{"compound": "cubic lead titanate", "method": "LDA", "bulk modulus [GPa]": 206, "lab value": "PbTiO3 (P4mm): bulk modulus = 81.56 GPa"}
{"compound": "rhombohedral Li4NCl", "space_group": "#166", "system": "(0001)-plane biaxial strain: -1%", "method": "PBEsol", "remark": "doubtful", "hole mass (harmonic mean over directions) [m_e]": 0.977}